Calculated properties

| crystal | space group | system | theory | remark | result |
|---|---|---|---|---|---|
| gas-phase reaction CH3C(O)OH + cyclo[OSiH2OSiH2OSiH2] → CH3C(O)OSiH2OSiH2OSiH2OH | - | second reactant: a molecular model of a siloxane ring of three Si; surface modeled: silica | transition-state theory with Eckart tunneling on CCSD(T)//ωB97X-D3(BJ) | not checked against measurements | log10 rate constant (cm3 molecule-1 s-1, 100 °C, high-P limit) -23.5; log10 rate constant (cm3 molecule-1 s-1, 200 °C, high-P limit) -21.7; log10 rate constant (cm3 molecule-1 s-1, 300 °C, high-P limit) -20.4; log10 rate constant (cm3 molecule-1 s-1, 400 °C, high-P limit) -19.6 |
| non-crystalline Si3N4 functionalized with NH2 at 4.3 groups/nm² and NH at 4.3 groups/nm² | - | O atom (in CO; bonded to C) of reacted CO (inserted into a surface Si-N bond), 0.86 nm⁻² coverage | r2SCAN ΔSCF on r2SCAN+rVV10 geometries | not checked against measurements; one small patch, and a learned potential made the glass; the surface is metastable, as it has a lower form; other products may be lower | O 1s core-level shift with respect to C-bound O in gaseous CO -7.83 eV; initial-state component of the O 1s binding energy shift with respect to O bound to C in gaseous CO -4.48 eV; O 1s core-level shift minus its initial-state part, relative to O bonded to C in gas-phase CO -3.35 eV |
| charge-compensated B-doped tetragonal Hf0.5Zr0.5O2 (P42/nmc) with B on 12.5% of cation sites and vacancies on 3.12% of O sites | - | no applied stress, one SQS realization with cell contents Hf14Zr14B4O62 | DFT (LDA) | the same calculation in r2SCAN+rVV10 missed its lab check; the tetragonal cell is distorted, and is tetragonal only on average; the cell is held, and may deform if free | mean static k value at fixed strain 27.6; lowest principal static dielectric constant at constant strain 18.9; second-largest principal static permittivity at constant strain 30.1; highest principal static k value at fixed strain 33.7 |
| one Cu atom on free-standing pristine monolayer h-BN, at 4% biaxial tension | - | - | r2SCAN+rVV10 | not checked against measurements | through-plane migration barrier across the sheet from the landing site 5.10 eV |
| amorphous ternary oxide containing indium and gallium in a mole ratio of 1 to 2 | - | O atom (neighbours Ga at 1.81 Å (which has 5 O), Ga at 1.87 Å (5 O), In at 2.05 Å (7 O)), defect-free quenched configuration #1 | HSE06 ΔSCF on r2SCAN geometries | not checked against measurements; a learned potential made the glass | O 1s core-level binding energy shift relative to the O average in the defect-free film -0.24 eV |
| clean Cu(111) | - | (2,4-dimethylpentadienyl)(ethylcyclopentadienyl)ruthenium adsorbed, slab cell with a surface area of 0.88 nm² | rev-vdW-DF2//r2SCAN+rVV10 | this method missed its lab check on desorption; crowded by its periodic images | molecular adsorption energy (negative if bound) -0.90 eV |
| InGaZnO4 quenched into the amorphous state at 3 K ps⁻¹ | - | O atom (of a hydroxyl; neighbours Ga at 2.03 Å (which has 5 O), In at 2.26 Å (6 O), Zn at 2.38 Å (5 O); H at 0.968 Å; 0.97 Å from the defect) at interstitial H (charge +1; as a hydroxyl; nearest metals Ga at 2.5 Å, Zn at 2.7 Å, Zn at 2.7 Å, In at 2.8 Å and Zn at 2.8 Å) | DFT-r2SCAN | not checked against measurements; a learned potential made the glass; without the cell's charged background, about 0.2 eV higher per unit of positive charge; with the core hole its sign may differ | O 1s XPS binding energy shift (initial-state approximation) referenced to the mean of all O sites in the defect-free film 0.73 eV; O 1s binding energy shift without final-state effects, relative to the same atom in the absence of the defect 1.38 eV |
| hexagonal wurtzite Al0.67Sc0.33N with a cation-site Ti fraction of 8.33% and an anion-site C fraction of 8.33% | - | no applied stress, one SQS realization with cell contents Al28Sc16Ti4C4N44 | DFT-PBEsol | the same calculation in r2SCAN+rVV10 missed its lab check | k_t² 29.7 % |
| Ru at an Hf site in a-Hf41Si11N48 | - | mean across local environments, one per site | DFT-r2SCAN | a learned potential made the glass | Bader charge of Ru 0.30 e; V_B(Ru) 17.0 Å3; local magnetic moment of Ru 0.0 Bohr magnetons; shortest Ru–X distance (X = any atom) 2.11 Å |
| Ti substituting for Al at the Σ3 (111)[1-10] symmetric tilt grain boundary in CsCl-type RuAl | - | most stable site, one solute atom per 0.62 nm² | DFT-r2SCAN | - | nearest Ru neighbour distance from the Ti solute 2.53 Å; nearest Al neighbour distance from the Ti solute 3.01 Å; QTAIM charge of the Ti solute 1.45 e; on-site moment of the Ti solute by Hirshfeld population analysis 0.00 Bohr magnetons; V_Voronoi of the Ti solute 14.7 Å3 |
| gaseous Co(O)H2 | - | name: dihydridooxocobalt | ωB97X-D3(BJ) | a species has a lower, rearranged form; the neutral has a lower form | harm. freq. (mode 1/6, ascending) 502 1/cm; harm. freq. (mode 2/6, ascending) 546 1/cm; harm. freq. (mode 3/6, ascending) 634 1/cm; harm. freq. (mode 4/6, ascending) 1062 1/cm; harm. freq. (mode 5/6, ascending) 2135 1/cm; harm. freq. (mode 6/6, ascending) 2136 1/cm |
| titanium trialuminide | I4/mmm | Sn_Al, most stable of the symmetry-inequivalent sites | DFT-r2SCAN | not checked against measurements | solution energy of Sn relative to bulk Sn and bulk Al 0.37 eV |
| an isolated pair of neutral Mg and Ag atoms | - | lowest electronic state found, relative to the separate atoms | scalar-relativistic CCSD(T) | not checked against measurements | interaction potential at an internuclear distance of 1.1 Å 62.72 eV; interaction potential at an internuclear distance of 1.2 Å 39.83 eV; interaction potential at an internuclear distance of 1.3 Å 25.55 eV; interaction potential at an internuclear distance of 1.4 Å 16.53 eV; interaction potential at an internuclear distance of 1.5 Å 10.73 eV; interaction potential at an internuclear distance of 1.6 Å 6.908 eV |
| amorphous Ga-Zn oxide (Ga:Zn = 2:1) | - | H atom (of a hydroxyl; nearest O at 0.967 and 2.35 Å; its O has Ga at 2.00 Å (which has 3 O), Ga at 2.03 Å (5 O)) at interstitial H (charge -1; as a hydroxyl; nearest metals Ga at 2.5 Å, Ga at 2.5 Å, Zn at 2.6 Å, Zn at 2.7 Å and Ga at 3.1 Å) | LAK on r2SCAN geometries | such values missed their lab check, which had only other elements; a learned potential made the glass; metals trap two of the electrons, and in HSE06 such forms are almost never as stable as charge +1; includes a lasting rearrangement of the glass | quadrupolar coupling C_Q(²H) 0.296 MHz; quadrupolar asymmetry 0.04 |
| clean C54-TiSi2(001) | - | reaction MoO2Cl2 → MoO2Cl* + Cl* at a full inhibitor layer of (dimethylamino)trimethylsilane (bound by SiMe3(NMe2) → SiC3H9* + C2H6N*; 1.3 per nm²), less one molecule per cell,, 1.57 nm² periodic slab, gas held at 10 Pa | transition-state theory on optB88-vdW//r2SCAN+rVV10 | not checked against measurements; its electronic state is in doubt; the slab has a lower form; with estimated vibrations | log10 of the forward turnover frequency in s⁻¹ at 400 °C, neglecting the reverse reaction 4.2 |
| surface step N2H4* + F* → NH2NH* + HF* on the (110) face of tungsten | - | - | r2SCAN+rVV10//rev-vdW-DF2 | the same calculation in rev-vdW-DF2 missed its lab check; a lower minimum lies just before the saddle | transition-state energy relative to the separately adsorbed reactants 0.90 eV |
| perovskite cell of 4 SrTiO3 units with 1 of its strontium atoms replaced by barium | - | (111) film biaxially strained by 0%, Pm structure | DD-PBE0 on r2SCAN+rVV10 geometries | not checked against measurements; for one orientation of the dopants | calculated E_gap 3.45 eV |
| elementary step Si2H6_ad → 2 SiH3_ad on Rh(111) with a Cl precoverage of 4.0 × 10¹⁴ atoms/cm² | - | lateral cell area: 1.01 nm² | harmonic transition-state theory on r2SCAN+rVV10//rev-vdW-DF2 | the same calculation in rev-vdW-DF2 missed its lab check on clean surfaces' barriers; an adsorbed state may be short-lived; the path may rise further; only an estimate, as no saddle converged; the slab's lower magnetic state isn't used; further bonds break past the saddle | log10 of the reverse rate coefficient in s⁻¹ per surface site at 300 °C, for unit coverages of the reacting species -21.3 |
| tetragonal germanium dioxide | - | Mo_Ge | DFT-r2SCAN | the spin is unsure | unpaired electron count at charge +2 0.0; unpaired electron count at charge +1 1; unpaired electron count at charge 0 2; local magnetic moment on the Mo atom in charge state +1, within its PAW sphere 0.90 Bohr magnetons; local magnetic moment on the Mo atom in charge state 0, within its PAW sphere 1.68 Bohr magnetons |
| α-Al2O3 | R-3c | Br on O's site, net spin 2 μB at charge +3 and 1 μB at charge +2 | DFT-HSE06 | one charge is never the lowest (negative U); the spin is unsure; such values missed their lab check | PL FWHM (0 K, electron capture, initial charge +3) 0.59 eV |
| polar orthorhombic (Pca21) HfO2 with Ca on 6.25% of the cation sites and Mo on 6.25% of the cation sites | - | fully relaxed, one Hf28Ca2Mo2O64 SQS, uniform shift-across (SA) switching path through Pbcm, O passing through the cation planes | r2SCAN+rVV10 | - | transition-state volume per cation 32.53 Å3; calculated E_gap (at the transition state) 2.14 eV |
| clean Ru(0001) | - | ordered monolayer of the thiol C6H6S (R-SH → RS* + ½ H2, R = phenyl), surface density 4.54 molecules per nm², 2 in each cell | r2SCAN+rVV10 on rev-vdW-DF2 geometries | this kind of calculation missed its lab check; such changes were mostly too negative | work function change upon coating -2.21 eV |
| Al7N8Sc | Cm | Be_Sc, ordered phase of the alloy | r2SCAN with HSE06 band edges | a further charge may be stable; this method missed its lab check | maximum stable charge state 0.00 e; lowest stable defect charge state -1 e |
| Ge-doped tetragonal ZrO2 (P42/nmc) with 12.5% of the cation sites substituted | - | no applied stress, one SQS realization with cell contents Zr28Ge4O64 | DFT-HSE06 | not checked against measurements; the tetragonal cell is distorted, and is tetragonal only on average | average ion-clamped dielectric constant ε_∞ 4.60 |
| gas-phase dissociation TiCl3(StBu) → TiCl2(StBu) + Cl | - | - | r2SCAN-D4//ωB97X-D3(BJ) | not checked against measurements | BDE(0 K) 4.28 eV |
| In2O3 (Ia-3) with Ge on 3.12% of the In sites (9.5×10²⁰ cm⁻³) | - | periodic array of neutral dopants, site beside 6 O, at the undoped r2SCAN lattice, site symmetry -3, no spin-orbit coupling | LAK on r2SCAN geometries | not checked against measurements; another form is close in energy, and other methods may prefer it | free electrons per dopant 1 |
| perovskite phase of KNbO3 | - | (001) film at +3% biaxial strain, space group Amm2 | r2SCAN+rVV10 | not checked against measurements | O-projected weight of the valence band edge 1; relative contribution of Nb orbitals to the CB edge 0.84; relative contribution of O orbitals to the CB edge 0.15 |
| the reaction RhCp(CO)* → Rh(Cp)* + CO* on Si-terminated MnP-type RhSi(011) (axes b < a < c) | - | - | RPBE//rev-vdW-DF2 | this method puts whole depositions too far uphill | reaction energy for separately adsorbed reactants and products -0.27 eV |
| gaseous As(iPr)Cl2 | - | name: dichloro(isopropyl)arsine | ωB97M-V//ωB97X-D3(BJ) | - | cation energy change on optimisation from the neutral molecule's geometry -0.45 eV |
| 2H-tungsten disulfide | P6_3/mmc | Pd_W | DD-RSH-CAM | a charge may not be stable | lowest stable defect charge state -2 e |
| Ge–Ge bond rupture on OH⁻ attack in aqueous medium (germanium represented by the cluster GeH(GeH3)F–GeH3) | - | 3 extra explicit H2O, [etchant] = 1 M, associative pathway | ωB97M-V/C-PCM//B3LYP-D4 | this method missed its lab check; ωB97M-V's barriers for Ge and SiGe are far above those from measured etch rates | largest free energy barrier at 25 °C measured from the reactants or any preceding minimum 86.6 kJ/mol; decadic logarithm of the Eyring–Polanyi rate per bond in s⁻¹ at 25 °C with etchant at 1 mol dm⁻³ -2.4 |
| low quartz (silica) | - | Os_Si, M_tot = 1 μ_B at q = +1, M_tot = 0 μ_B at q = 0 | DFT-r2SCAN | the spin is unsure; this method missed its lab check | transition level ε(+/0) measured from the VBM 2.53 eV; transition level ε(+/0) measured down from the CBM 4.08 eV |